DFT results

Q: What does rev-vdW-DF2 give for the reaction CH3CH(CH3)OH* → CH3CH(CH3)O* + H* on Mo(110) precovered with 1.7 C6H6 per nm² (1.75 nm² cell) (remark: this method missed its lab check on clean surfaces' barriers; any barrier to entering the layer is left out)?
A: The energy of the transition state relative to the gas-phase reactant is -0.67 eV.

Task: estimate the RPBE//rev-vdW-DF2 result for the reaction Rh(C2H4)2(Cp)* → Rh(C2H4)2* + (Cp)* on Rh(111) precovered with 5.1 O per nm² (supercell area of 1.57 nm²) (remark: any barrier to entering the layer is left out; only an estimate, as no saddle converged).
Answer: energy of the transition state relative to the gas-phase reactant 1.49 eV

Q: What does r2SCAN+rVV10//rev-vdW-DF2 give for the reaction Ir(acac)(CO)2* → Ir(acac)(CO)* + CO* on Ir(211) precovered with 5.5 H per nm² (1.82 nm² cell, acac: acetylacetonate) (remark: the same calculation in rev-vdW-DF2 missed its lab check on clean surfaces' barriers)?
A: The energy of the transition state relative to the gas-phase reactant is -3.56 eV and the energy of the transition state less that on the clean surface, both relative to the gas is 1.53 eV.

Q: What does optB88-vdW//rev-vdW-DF2 give for the reaction Ru(acac)3* → Ru(CH3C(O)CHC(CH2)O)(acac)2* + H* on Ru(0001) precovered with 5.7 NH per nm² (1.59 nm² cell, acac: acetylacetonate) (remark: the same calculation in rev-vdW-DF2 missed its lab check on clean surfaces' barriers; any barrier to entering the layer is left out)?
A: The energy of the transition state relative to the gas-phase reactant is -1.82 eV.